DFT results

Crystal; Space group; Functional; Remark; Enthalpy of mixing ΔH_mix from the Fm3̄m end members Ba₂LaFeO₆ and Sr₂LaFeO₆ [meV atom⁻¹]
cubic FeLaSrBaO₆; F4̄3m, No. 216; PBEsol+SOC; "not the ground state; doubtful: it includes the strain energy of another functional's geometry"; 1.468